DFT results

Q: What does r2SCAN+rVV10 give for bis(N,N'-diisopropylacetamidinato)manganese adsorbed on amorphous Si3N4 with 4.3 NH2 and 4.3 NH per nm² (2.33 nm² cell) (remark: not checked against measurements; one patch of a glass that a learned potential made; the adsorbed molecule has a nearly broken bond; the slab has a lower form)?
A: The adsorption energy for molecular (undissociated) adsorption, negative if favourable is -1.34 eV.

Q: What does rev-vdW-DF2//r2SCAN+rVV10 give for GaCl3 adsorbed on a full inhibitor layer of aniline (bound by aniline + OH* → C6H6N* + H2O; 4.5 per nm²), less one molecule per cell, on amorphous Al<sub>2</sub>O<sub>3</sub> surface with an OH density of 7.2 nm⁻² (slab cell with a surface area of 1.11 nm²) (remark: not checked against measurements; it binds more strongly between the inhibitors; one patch of a glass that a learned potential made; the slab has a lower form)?
A: The adsorption energy for molecular (undissociated) adsorption, negative if favourable is -1.03 eV.

Task: estimate the optB88-vdW//r2SCAN+rVV10 result for Mo(CO)6 adsorbed on a full inhibitor layer of N,N-dimethylaniline (bound by PhNMe2 → C8H10N* + ½ H2; 2.0 per nm²) on clean Mo(110) (slab cell with a surface area of 1.54 nm²) (remark: not checked against measurements).
Answer: adsorption energy for molecular (undissociated) adsorption, negative if favourable -0.71 eV

Task: estimate the r2SCAN+rVV10 result for dimethylbis(methylcyclopentadienyl)hafnium adsorbed on a full inhibitor layer of aniline (bound by aniline → C6H6N* + ½ H2; 1.9 per nm²), less one molecule per cell, on clean Ru(0001) (slab cell with a surface area of 1.57 nm²) (remark: not checked against measurements).
Answer: adsorption energy for molecular (undissociated) adsorption, negative if favourable -2.28 eV

Task: estimate the r2SCAN+rVV10 result for MoCl5 adsorbed on a full inhibitor layer of octylphosphonic acid (bound by OctPO3H2 → PC8H18O3* + ½ H2; 5.0 per nm²) on clean TiN(100) (slab cell with a surface area of 1.78 nm²) (remark: not checked against measurements; the adsorbed precursor is ionized, so this holds only at about one per cell).
Answer: adsorption energy for molecular (undissociated) adsorption, negative if favourable -1.25 eV

Task: estimate the optB88-vdW//r2SCAN+rVV10 result for HfCl4 adsorbed on a full inhibitor layer of thiophene (bound by thiophene → C4H3S* + ½ H2; 4.7 per nm²) on bare Cu(111) (1.48 nm² cell) (remark: not checked against measurements).
Answer: adsorption energy for molecular (undissociated) adsorption, negative if favourable -0.50 eV

Q: What does r2SCAN+rVV10 give for tetrakis(dimethylamido)hafnium adsorbed on a full inhibitor layer of (dimethylamino)trimethylsilane (bound by SiMe3(NMe2) + H* → SiC3H9* + C2H7N; 3.1 per nm²) on hydroxylated monoclinic HfO2(-111), with 2.3 terminal OH and 2.3 bridging OH per nm² (1.31 nm² cell) (remark: not checked against measurements)?
A: The adsorption energy for molecular (undissociated) adsorption, negative if favourable is -0.66 eV.

Q: What does optB88-vdW//r2SCAN+rVV10 give for tricarbonyl(2,3-dimethylbutadiene)ruthenium adsorbed on OH/H-terminated Si(100)-(2×1) (one of each per dimer, all OH on the same side of the dimer row) (slab cell with a surface area of 1.18 nm²) (remark: not checked against measurements)?
A: The adsorption energy for molecular (undissociated) adsorption, negative if favourable is -0.85 eV.

Q: What does r2SCAN+rVV10 give for tricarbonyl(trimethylenemethane)ruthenium adsorbed on pristine Si–Co–Si trilayer-terminated CoSi<sub>2</sub>(111) (slab cell with a surface area of 1.10 nm²) (remark: not checked against measurements; a lower, reacted state exists; includes a rearrangement of the surface; the adsorbed molecule has a nearly broken bond)?
A: The adsorption energy for molecular (undissociated) adsorption, negative if favourable is -3.16 eV.

Q: What does r2SCAN+rVV10 give for MoCl5 adsorbed on a full inhibitor layer of aniline (bound by aniline → C6H6N* + ½ H2; 2.4 per nm²) on clean Ta(110) (slab cell with a surface area of 1.23 nm²) (remark: not checked against measurements; the adsorbed precursor is ionized, so this holds only at about one per cell)?
A: The adsorption energy for molecular (undissociated) adsorption, negative if favourable is -2.49 eV.

Task: estimate the r2SCAN+rVV10 result for H2 adsorbed on a-SiO<sub>2</sub> at 4.1 OH nm⁻² with surface-bound O-Ru(EtCp)* from the Ru(EtCp)(pyrrolyl) + O-H* ligand-exchange step with pyrrole elimination (slab cell with a surface area of 1.45 nm²) (remark: not checked against measurements; one patch of a glass that a learned potential made; the precursor's own reaction is doubtful; the slab has a lower form).
Answer: adsorption energy for molecular (undissociated) adsorption, negative if favourable -0.45 eV

Task: estimate the optB88-vdW//r2SCAN+rVV10 result for HfCl4 adsorbed on a full inhibitor layer of (dimethylamino)trimethylsilane (bound by SiMe3(NMe2) → SiC5H14N* + ½ H2; 1.9 per nm²), less one molecule per cell, on bare Ir(111) (1.59 nm² cell) (remark: not checked against measurements).
Answer: adsorption energy for molecular (undissociated) adsorption, negative if favourable -2.20 eV

Q: What does RPBE//r2SCAN+rVV10 give for bis(ethylcyclopentadienyl)ruthenium adsorbed on (0001) surface of cobalt with all fcc hollow sites occupied by hydrogen atoms (slab cell with a surface area of 0.84 nm²) (remark: not checked against measurements; crowded by its periodic images)?
A: The adsorption energy for molecular (undissociated) adsorption, negative if favourable is 0.33 eV.

Task: estimate the optB88-vdW//r2SCAN+rVV10 result for (cyclopentadienyl)tris(dimethylamido)hafnium adsorbed on 4H-SiC(0001) with each outermost Si atom capped by a single OH (slab cell with a surface area of 0.98 nm²) (remark: not checked against measurements; on the hexagonally stacked one of this polytype's two terraces).
Answer: adsorption energy for molecular (undissociated) adsorption, negative if favourable -0.98 eV

Task: estimate the optB88-vdW//r2SCAN+rVV10 result for MoCl5 adsorbed on a full inhibitor layer of (dimethylamino)trimethylsilane (bound by SiMe3(NMe2) → SiC5H14N* + ½ H2; 2.0 per nm²) on clean Rh(111) (slab cell with a surface area of 0.99 nm²) (remark: not checked against measurements; its electronic state is in doubt; r2SCAN+rVV10's magnetism here may be an artefact; the inhibitors move aside, over an unknown barrier).
Answer: adsorption energy for molecular (undissociated) adsorption, negative if favourable -3.46 eV

Q: What does rev-vdW-DF2//r2SCAN+rVV10 give for trimethylaluminium adsorbed on a full inhibitor layer of aniline (bound by aniline → C6H6N* + ½ H2; 2.7 per nm²), less one molecule per cell, on clean W(110) (slab cell with a surface area of 1.48 nm²) (remark: not checked against measurements)?
A: The adsorption energy for molecular (undissociated) adsorption, negative if favourable is -1.74 eV.

Task: estimate the r2SCAN+rVV10 result for H2 adsorbed on O-MoO<sub>2</sub>Br*-bearing amorphous WO<sub>3</sub> surface (4.1 OH per nm², representing native WOx) formed by O-H* + MoO<sub>2</sub>Br<sub>2</sub> → O-MoO<sub>2</sub>Br* + HBr (slab cell with a surface area of 1.46 nm²) (remark: not checked against measurements; one patch of a glass that a learned potential made).
Answer: adsorption energy for molecular (undissociated) adsorption, negative if favourable -0.10 eV

Q: What does optB88-vdW//r2SCAN+rVV10 give for (1,3-cyclohexadiene)(p-cymene)ruthenium adsorbed on amorphous Ta<sub>2</sub>O<sub>5</sub> surface with an OH density of 4.7 nm⁻² (slab cell with a surface area of 1.27 nm²) (remark: not checked against measurements; one patch of a glass that a learned potential made; the slab has a lower form)?
A: The adsorption energy for molecular (undissociated) adsorption, negative if favourable is -1.63 eV.

Task: estimate the HSE06-D3(BJ)//r2SCAN+rVV10 result for MoO2Cl2 adsorbed on a full inhibitor layer of (dimethylamino)trimethylsilane (bound by SiMe3(NMe2) + H* → SiC3H9* + C2H7N; 2.3 per nm²) on hydroxylated rutile SnO2(110), with 4.7 terminal OH and 4.7 bridging OH per nm² (1.29 nm² cell) (remark: not checked against measurements; sensitive to the slab's thickness).
Answer: adsorption energy for molecular (undissociated) adsorption, negative if favourable -0.47 eV

Q: What does rev-vdW-DF2//r2SCAN+rVV10 give for H2O adsorbed on a full inhibitor layer of acetic acid (bound by AcOH + OH* → C2H3O2* + H2O; 4.1 per nm²) on Mo native oxide, modeled as a-MoO<sub>3</sub> with 4.1 OH/nm² (slab cell with a surface area of 1.46 nm²) (remark: r2SCAN+rVV10 missed its lab check on layers' densities and losses; one patch of a glass that a learned potential made)?
A: The adsorption energy for molecular (undissociated) adsorption, negative if favourable is -0.38 eV.

Task: estimate the rev-vdW-DF2//r2SCAN+rVV10 result for HfCl4 adsorbed on clean RuO<sub>2</sub>(110) (slab cell with a surface area of 1.18 nm²) (remark: this method missed its lab check on desorption; its electronic state is in doubt; r2SCAN+rVV10's magnetism here may be an artefact).
Answer: adsorption energy for molecular (undissociated) adsorption, negative if favourable -3.07 eV

Q: What does rev-vdW-DF2//r2SCAN+rVV10 give for tricarbonyl(trimethylenemethane)ruthenium adsorbed on a full inhibitor layer of butylphosphonic acid (bound by BuPO3H2 → PC4H10O3* + H*; 2.8 per nm²) on wurtzite CoO(0001) with 5.7 bridging OH per nm² (a model of native cobalt oxide) (slab cell with a surface area of 1.40 nm²) (remark: not checked against measurements; this method nearly closes the oxide's gap)?
A: The adsorption energy for molecular (undissociated) adsorption, negative if favourable is -0.52 eV.

Q: What does rev-vdW-DF2//r2SCAN+rVV10 give for (2,4-dimethylpentadienyl)(ethylcyclopentadienyl)ruthenium adsorbed on clean Pt(111) (slab cell with a surface area of 1.07 nm²) (remark: this method missed its lab check on desorption; its electronic state is in doubt; the adsorbed molecule has a nearly broken bond)?
A: The adsorption energy for molecular (undissociated) adsorption, negative if favourable is -2.54 eV.

Q: What does rev-vdW-DF2//r2SCAN+rVV10 give for MoO2Cl2 adsorbed on a full inhibitor layer of aniline (bound by aniline → C6H6N* + H*; 4.5 per nm²), less one molecule per cell, on bare C54-TiSi2(001) (1.57 nm² cell) (remark: not checked against measurements; a ligand has nearly transferred in the adsorbed state; includes a rearrangement of the surface; the slab has a lower form)?
A: The adsorption energy for molecular (undissociated) adsorption, negative if favourable is -2.29 eV.